With r2SCAN+rVV10, we obtain for W2C(101) (Pbcn) on ZrGeO4(112) (I4_1/a) (remark: this method failed a lab check: work of separation) a W_sep of 3.05 J/m2.
With r2SCAN+rVV10, we obtain for ZnTiO3(0001) (R-3) on TlI(010) (Cmcm) a W_sep of 0.58 J/m2, a closest atomic contact across the interface of 2.67 angstrom and an interfacial dipole energy of 0.48 eV.